DFT results

tetragonal CaLa2GeO (space group P4/mmm) by SevenNet-l3i5 (machine-learned potential) => lowest q = 0 optical phonon frequency ν_opt (minus sign if imaginary) 19.48 1/cm
Pb4HgSe3Te2 (space group R3m) by PET-OMat-S (machine-learned potential) (remark: without LO-TO splitting) => highest-frequency Γ mode without LO–TO splitting 139 1/cm
V3W5 (space group Im-3m), on the lattice of Nb3W5 by DFT (LDA) => average DOS within approximately ±0.2 eV of the Fermi level 0.627 states/eV per atom
trigonal NaCu3O2 (space group P-3m1) by DFT-PBEsol => lowest q = 0 optical phonon frequency ν_opt (minus sign if imaginary) -40.33 1/cm
monoclinic In3SeS (space group P2/m) by DFT-HSE06 => lowest q = 0 optical phonon frequency ν_opt (minus sign if imaginary) 25.85 1/cm
TiV6Ga (space group Amm2) by PET-OMat-S (machine-learned potential) => Hill-averaged shear modulus GH 33.31 GPa, E_VRH 93.08 GPa, isotropic Poisson ratio (VRH) 0.397, longitudinal wave velocity of the polycrystalline aggregate 5.583 km/s, isotropic aggregate VS 2.308 km/s, Debye temperature from elastic constants 322.2 K
rhombohedral Ga4N2PAs (space group R3m) by MS-PBEl => calculated band gap 0.00 eV
rhombohedral ordered Cd0.8Hg0.2S (space group R3m), at a pressure of 8 GPa by DFT-HSE06 => lowest q = 0 optical phonon frequency ν_opt (minus sign if imaginary) 15.29 1/cm
tetragonal MgMnSn (space group P4/nmm) by PET-OMat-S (machine-learned potential) => Hill-averaged shear modulus GH 18.33 GPa, E_VRH 47.38 GPa, Γ-point frequency of the computational cell's topmost phonon branch 224.2 1/cm, isotropic Poisson ratio (VRH) 0.292, longitudinal wave velocity of the polycrystalline aggregate 3.384 km/s, isotropic aggregate VS 1.833 km/s
tetragonal NaAu2Cl3 (space group I4/mmm), in the NaAg2Cl3 lattice by WC => average DOS within approximately ±0.2 eV of the Fermi level 0.232 states/eV per atom
wolframite-type MgWO4 (space group P2/c), +1.6% biaxial strain in the (001) plane by DFT-HSE06 => calculated minimum direct band gap 4.894 eV; vs experimental value: unstrained MgWO4 (wolframite, P2/c): band gap 4.06 eV (direct, optical absorption)
rhombohedral MgSnTe2 (space group R-3m) by DFT-HSE06 => cell volume per atom 29.2 Å³ per atom
monoclinic Be2Si2P3As (space group C2) by N12 (remark: without LO-TO splitting) => highest-frequency Γ mode without LO–TO splitting 650 1/cm
monoclinic MgMn3STe3 (space group C2) by DFT-r2SCAN => effective mass of electrons 0.87 mₑ
rhombohedral CaIn2SnO6 (space group R3), (10-10) in-plane biaxial strain of -0.75% by DFT-r2SCAN => cell volume per atom 12.9 Å³ per atom
rhombohedral Sr2CuZn (space group R3m) by DFT (LDA) => E_form -0.14 eV per atom